We ran DFT (r2SCAN) on Sr2AgAuBi2 in P-4m2 (-2% uniaxial strain along [100]) and found that its energy difference ΔE with respect to the unstrained lattice is 1.871 meV per atom and its stress along the uniaxial loading direction (positive for tension) is -1.002 GPa.

We ran rev-vdW-DF2 on GeSc4Se7 in P-3m1 (+2.25% uniaxial strain along [11-20], other dimensions held) and found that its energy difference ΔE with respect to the unstrained lattice is 3.343 meV per atom and its stress along the uniaxial loading direction (positive for tension) is 2.032 GPa.

We ran PET-MAD-S 1.6 (machine-learned potential) on Ni2AgSn6 in C2/m (+1.5% biaxial strain in the (001) plane, other dimensions held) and found that its energy difference ΔE with respect to the unstrained lattice is 3.656 meV per atom and its half-trace of the in-plane stress tensor (compression negative) is 1.733 GPa.

When ErZrCo2 in Fm-3m (-3% biaxial strain in the (110) plane) is calculated with MACE-MPA-0 (machine-learned potential), the energy difference ΔE with respect to the unstrained lattice is 17.04 meV per atom and the half-trace of the in-plane stress tensor (compression negative) is -5.599 GPa.

We ran PET-OMat-S+D3(BJ) (machine-learned potential) on Ga6TeSe2S3 in P3m1 (+1% uniaxial strain along [1-100]) and found that its energy difference ΔE with respect to the unstrained lattice is 0.614 meV per atom and its stress along the uniaxial loading direction (positive for tension) is 0.822 GPa.

We ran rev-vdW-DF2 on NbWSe2Te2 in P3m1 (+1% biaxial strain in the (0001) plane) and found that its energy difference ΔE with respect to the unstrained lattice is 2.241 meV per atom and its half-trace of the in-plane stress tensor (compression negative) is 1.577 GPa.

When Na5HF4 in C2/m (+0.5% biaxial strain in the (010) plane) is calculated with DFT-PBEsol, the energy difference ΔE with respect to the unstrained lattice is 0.019 meV per atom and the half-trace of the in-plane stress tensor (compression negative) is 0.444 GPa.

We ran DFT-PBEsol on Cd5Hg2Te7 in R3m (+1.5% biaxial strain in the (0001) plane) and found that its energy difference ΔE with respect to the unstrained lattice is 3.180 meV per atom and its half-trace of the in-plane stress tensor (compression negative) is 1.049 GPa.

When CdHgZn2S4 in I-42m (+1% uniaxial strain along [001]) is calculated with DFT (r2SCAN), the energy difference ΔE with respect to the unstrained lattice is 0.266 meV per atom and the stress along the uniaxial loading direction (positive for tension) is 0.412 GPa.

We ran PET-OMat-S (machine-learned potential) on a nanosheet of USbAsO6 (+2% biaxial strain in its plane) and found that its energy difference ΔE with respect to the unstrained lattice is 4.328 meV per atom and its average in-plane stress (tensile positive) is 1.088 N/m.

We ran optPBE-vdW on Cu2HgSnTe4 in I-42m (-1.5% biaxial strain in the (100) plane) and found that its energy difference ΔE with respect to the unstrained lattice is 2.169 meV per atom and its half-trace of the in-plane stress tensor (compression negative) is -0.712 GPa.

We ran DFT-PBEsol on NaBaHgBi in F-43m (+1.5% biaxial strain in the (111) plane) and found that its energy difference ΔE with respect to the unstrained lattice is 1.722 meV per atom and its half-trace of the in-plane stress tensor (compression negative) is 0.651 GPa.